DD-r2SCANH run on ZnSiN2 [R-3m], +1.5% uniaxial strain along [0001] finished: theoretical smallest direct gap = 4.567 eV
HSE06 run on MgIrCuAl [F-43m] finished: volume = 14 Å³/atom
r2SCAN+D3(BJ)-ATM run on InLi2O4Rh [P2/m, #10] (remark: doubtful: it includes the strain energy of another functional's geometry) finished: formation energy = -1.7 eV/atom
r2SCAN run on Ba2BiNbO6 [C2/m, #12] finished: lowest optical phonon at the zone centre (negative if imaginary) = 41.06 cm⁻¹, mean electronic relative permittivity = 5.468, long-wavelength refractive index (mean over directions) = 2.338
PBEsol run on PtNi2Al [I-4m2] (remark: without LO-TO splitting) finished: highest zone-center phonon frequency = 322 cm-1
optB88-vdW run on HfZrMoRh [P4mm], at 9 GPa finished: volume = 17 Å³/atom
PBEsol run on AuCuSn [I4/mmm, #139], +4.5% axial strain in the [110] direction (remark: doubtful) finished: energy relative to the unstrained cell = 7.180 meV/atom
PBEsol run on SrCa3Ag6Ga2 [R3m] finished: lowest optical phonon at the zone centre (negative if imaginary) = 55.99 cm⁻¹
PBEsol run on AgNiSn [P4/nmm, #129] finished: lowest optical phonon at the zone centre (negative if imaginary) = 74.92 cm⁻¹
r2SCAN run on CuGa4InS8 [P-42m, #111] finished: formation energy = -0.8 eV/atom
rSCAN run on TiCu3 [Fm-3m] (remark: doubtful: it includes the strain energy of another functional's geometry) finished: formation energy = -0.1 eV/atom
PBEsol+D3(BJ)-ATM run on Rb2Mg2H4ClF [I4/mmm] finished: static dielectric constant = 11